{"compound": "triclinic ordered GeSe₀.₂₅S₀.₇₅", "space_group": "No. 2", "system": "C atom occupying a Ge lattice site, ordered alloy, Wyckoff 2i, site coordination 2 S + 1 Se, d_avg = 2.47 Å", "method": "DD-RSH-CAM", "r_min(C–S), charge state q = -1 [angstrom]": 1.71, "off-centre displacement of the C atom at charge -1 [angstrom]": 1.49, "r_min(C–S), charge state q = -2 [angstrom]": 1.72, "off-centre displacement of the C atom at charge -2 [angstrom]": 1.36}